rhombohedral WTeO6(10-10) surface [No. 148], terminated by 2 O, with WTeO2 beneath, from the bulk band edges; hybrid DFT (HSE06); E_vac − E_CBM: 6.9 eV
rhombohedral HgCdSeS(11-20) surface [No. 160], HgCdSeS-terminated, with HgCdSeS beneath, from the bulk band edges; r²SCAN+rVV10; E_vac − E_CBM: 5.4 eV
triclinic Na4MoO2N2(2-21) surface [No. 2], terminated by Na (out of Na4MoO2), with N, Na3MoO2 (out of Na4MoO2) and N beneath, from the bulk band edges; DFT (r2SCAN); E_vac − E_CBM: 1.3 eV
cubic Ga4Sb3As(210) surface [No. 215], Ga-terminated, with SbAs beneath, from the bulk band edges; r²SCAN+rVV10; E_vac − E_CBM: 4.5 eV
KSmF4 [Pnma], (102) surface, ending in F over KF, from the bulk band edges; DFT (r2SCAN) (remark: 4f levels left out); E_vac − E_CBM: -0.3 eV
CaGa4O7 [C2/c], (110) surface, ending in O over Ga and O, from the bulk band edges; hybrid DFT (HSE06); E_vac − E_CBM: 3.2 eV
PbFCl-type praseodymium oxychloride(103) surface [No. 129], Cl-terminated, with PrO beneath, from the bulk band edges; hybrid DFT (HSE06) (remark: 4f levels left out); E_vac − E_CBM: 1.1 eV
CsNiBr3 [P63/mmc], (10-10) surface, ending in Cs over Br, from the bulk band edges; hybrid DFT (HSE06); E_vac − E_CBM: 2.5 eV
hexagonal europium(III) perchlorate(10-10) surface [No. 176], terminated by half a plane of O, with half a plane of O and Cl beneath, from the bulk band edges; hybrid DFT (HSE06); E_vac − E_CBM: 8.5 eV
B6P [R-3m], (01-12) surface, ending in B over 2 B, from the bulk band edges; DFT (r2SCAN); E_vac − E_CBM: 3.5 eV
rhombohedral Ba3Lu4O9(10-11) surface [No. 155], terminated by 2 O, with Ba beneath, from the bulk band edges; hybrid DFT (HSE06); E_vac − E_CBM: 0.9 eV
Ag2MgInF7 weberite(013) surface, terminated by 2 F, with F beneath, from the bulk band edges; DFT (r2SCAN); E_vac − E_CBM: 4.8 eV
hexagonal CaGa2As2(10-11) surface [No. 194], terminated by half a plane of CaGa2, with Ga beneath, from the bulk band edges; hybrid DFT (HSE06); E_vac − E_CBM: 2.9 eV
CdZn4S5 [P3m1], (10-10) surface, ending in Zn5S5 over Cd2Zn3S5, from the bulk band edges; hybrid DFT (HSE06); E_vac − E_CBM: 3.9 eV
monoclinic SnSiS3(110) surface [No. 14], terminated by S (out of 3 S), with S, S (out of SnS), Si, Si, S, Sn (out of SnS), 2 S (out of 3 S) and Sn beneath, from the bulk band edges; hybrid DFT (HSE06); E_vac − E_CBM: 4.0 eV
monoclinic Si2Te3S(20-1) surface [No. 8], Te-terminated, with S beneath, from the bulk band edges; r²SCAN+rVV10; E_vac − E_CBM: 4.5 eV
cubic antiperovskite Ca3GeO(210) surface [No. 221], terminated by half a plane of CaGe, with Ca2O beneath, from the bulk band edges; hybrid DFT (HSE06); E_vac − E_CBM: 2.3 eV
monoclinic AgVTeO5(001) surface [No. 14], terminated by 2 O, with V beneath, from the bulk band edges; hybrid DFT (HSE06); E_vac − E_CBM: 3.7 eV
orthorhombic SrTm2O4(100) surface [No. 62], terminated by half a plane of Sr, with O beneath, from the bulk band edges; hybrid DFT (HSE06) (remark: 4f levels left out); E_vac − E_CBM: -1.1 eV
Ag2GeS3 [Cmc21], (100) surface, ending in AgS over GeS, from the bulk band edges; hybrid DFT (HSE06); E_vac − E_CBM: 4.6 eV
Ca2NiRuO6 [C2/m], (31-1) surface, ending in half a plane of O over half a plane of O and O, from the bulk band edges; DFT (r2SCAN); E_vac − E_CBM: 5.7 eV
monoclinic RbInS2(001) surface [No. 15], S-terminated, with Rb beneath, from the bulk band edges; hybrid DFT (HSE06); E_vac − E_CBM: 2.8 eV
monoclinic C5H4N2O5Pb(011) surface [No. 14], HO-terminated, with CN (out of C2H5ON2), CH5ON (out of C2H5ON2) and C beneath, from the bulk band edges; r²SCAN+rVV10; E_vac − E_CBM: 3.4 eV
monoclinic lanthanum magnesium titanate(010) surface [No. 14], terminated by 2 O, with La beneath, from the bulk band edges; DFT (r2SCAN); E_vac − E_CBM: 2.8 eV
tetragonal SrBiSe2F(111) surface [No. 129], terminated by half a plane of F, with Se beneath, from the bulk band edges; hybrid DFT (HSE06); E_vac − E_CBM: 4.3 eV
BiVO4 [Pbcn], (011) surface, ending in BiO (out of BiVO2) over O, VO (out of BiVO2) and O, from the bulk band edges; hybrid DFT (HSE06); E_vac − E_CBM: 3.5 eV
monoclinic Zn2WO4(010) surface [No. 15], terminated by 2 O, with 2 Zn beneath, from the bulk band edges; hybrid DFT (HSE06); E_vac − E_CBM: 4.0 eV
trigonal MgHg4S5(10-10) surface [No. 156], Hg5S5-terminated, with Mg2Hg3S5 beneath, from the bulk band edges; hybrid DFT (HSE06); E_vac − E_CBM: 5.5 eV
NaBS2 [R-3c], (10-11) surface, ending in S over BS, from the bulk band edges; DFT (r2SCAN); E_vac − E_CBM: 3.2 eV
trigonal InAlVF6(11-20) surface [No. 149], F-terminated, with F and F beneath, from the bulk band edges; r²SCAN+U; E_vac − E_CBM: 2.4 eV
Rb2NbF6 [P-3m1], (01-11) surface, ending in 2 F over F, from the bulk band edges; hybrid DFT (HSE06); E_vac − E_CBM: 2.4 eV
half-Heusler ScRhTe(100) surface, terminated by half a plane of Rh, with ScTe beneath, from the bulk band edges; hybrid DFT (HSE06); E_vac − E_CBM: 2.8 eV